At the r²SCAN level, orthorhombic RhBi [Pnma] shows a calculated band gap of 0.0 eV. When RhBi (B8_1, P63/mmc) is measured, the band gap is 0 eV (a metal, no gap).

According to r²SCAN, hexagonal SrAlGe [P6_3/mmc] has a density of 4.07 g/cm³, an energy above competing phases of -5 meV/atom, a cohesive energy of 3.65 eV/atom and a states at Fermi level of 0.44 per eV per atom.

According to r²SCAN, B1 InP has a density of 5.84 g/cm³, an energy above competing phases of 277 meV/atom, a cohesive energy of 2.99 eV/atom and a states at Fermi level of 0.56 per eV per atom. In the lab, InP (F-43m) shows a cohesive energy of 3.48 eV per atom. In the lab, InP (sphalerite, F-43m) shows a density of 4.83 g/cm³.

According to HSE, hexagonal CsInO2 [P6_3/mmc] has a calculated least direct gap of 3.58 eV.